Simulation summary

1. BC$_{4}$CuN$_{4}$ in No. 215, Cd$_{B}$ defect, 1 in 4: r²SCAN lattice parameter a 5.556 Å, average distance from the dopant site to its 4 nearest neighbors 2.186 Å, ΔV$_{atom}$/V$_{atom}$ 9.815 %